Calculated properties

| Crystal | Space group | Case | Functional | Remark | Surface energy σ [J/m²] |
|---|---|---|---|---|---|
| InGa2As2Sb | Imm2 | (100) surface, 4.2 Å film | HSE06 hybrid DFT | doubtful: it includes the strain energy of another functional's geometry | 0.41 |
| (11-20) trigonal As2 Hg1 surface | P-3m1 | d_slab = 11.1 Å | DFT (PBEsol) | - | 0.35 |
| (001) monoclinic Ta10 W1 surface | C2/m | d_slab = 6.2 Å | r2SCAN+D3(BJ)-ATM | doubtful: it includes the strain energy of another functional's geometry | 3.29 |
| CaYCu2Ga4 | Amm2 | (010) surface, 10.6 Å film | HSE06 hybrid DFT | doubtful: it includes the strain energy of another functional's geometry | 1.21 |
| (11-20) hexagonal As1 Au1 N2 Ti4 surface | P-6m2 | d_slab = 6.1 Å | r2SCAN meta-GGA | - | 1.83 |
| (010) monoclinic Pd5 Sn1 surface | C2/m | d_slab = 8.0 Å | DFT (PBEsol) | - | 1.69 |
| (001) orthorhombic Co1 Ge2 La1 surface | Cmcm | d_slab = 10.5 Å | PET-OMat-S (machine-learned potential) | - | 1.05 |
| (100) tetragonal Ba1 Cr1 O4 surface | I41/amd | d_slab = 3.9 Å | PET-OMat-S (machine-learned potential) | - | 0.21 |
| (11-20) rhombohedral Bi1 In1 Te2 surface | R3m | d_slab = 6.6 Å | r2SCAN+SOC | doubtful: it includes the strain energy of another functional's geometry | 0.28 |
| (001) monoclinic Au1 Cs1 Se3 surface | C2/c | d_slab = 14.1 Å | HSE06 hybrid DFT | - | 0.07 |
| (110) tetragonal Ge1 Te2 surface | I-42d | d_slab = 8.3 Å | SCAN | doubtful: it includes the strain energy of another functional's geometry | 0.38 |
| (101) tetragonal Co2 Se2 Tl1 surface | I4/mmm | d_slab = 7.3 Å | SevenNet-l3i5 (machine-learned potential) | - | 0.26 |
| MoRu2Co | P-6m2 | (11-20) surface, 4.0 Å film | WC | doubtful: it includes the strain energy of another functional's geometry | 3.06 |
| (11-20) trigonal Cl6 Ir1 Na1 Rb2 surface | P-3m1 | d_slab = 7.0 Å | DFT (PBEsol) | - | 0.14 |
| NbV2W3Mo6 | Cmmm | (010) surface, 9.4 Å film | HSE06 hybrid DFT | doubtful: it includes the strain energy of another functional's geometry | 3.88 |
| (110) monoclinic C3 O2 Zr6 surface | C2/m | d_slab = 9.4 Å | MACE-MPA-0 (machine-learned potential) | - | 2.11 |
| Be2Y2SiO7 | P-421m | (100) surface, 3.6 Å film | HSE06 hybrid DFT | - | 1.32 |
| (001) monoclinic Cu5 Ni6 Ta1 surface | P2/m | d_slab = 18.4 Å | SevenNet-l3i5 (machine-learned potential) | - | 1.39 |
| NaPSe3 | P-1 | (100) surface, 17.6 Å film | PBEsol+D3(BJ) | doubtful: it includes the strain energy of another functional's geometry | 0.33 |
| (100) monoclinic ordered Rb0.5K0.5BiO2 surface | C2 | d_slab = 13.1 Å | SevenNet-0 (machine-learned potential) | - | 0.37 |
| (10-11) rhombohedral Co3 Ni2 surface | R-3m | d_slab = 4.2 Å | r2SCAN meta-GGA | - | 2.60 |
| (001) orthorhombic Ca1 Pb4 S5 surface | Immm | d_slab = 10.4 Å | SG4 | - | 0.59 |
| (100) orthorhombic Al1 Ga2 Mn3 surface | Cmmm | d_slab = 5.7 Å | HSE06 hybrid DFT | doubtful: it includes the strain energy of another functional's geometry | 0.85 |
| (110) tetragonal Ca3 In4 Mg1 surface | P4/mmm | d_slab = 5.3 Å | MACE-MPA-0 (machine-learned potential) | doubtful: the cells may differ in a second way, such as a distortion that only some of them made, so their differences needn't come from the stated change | 0.50 |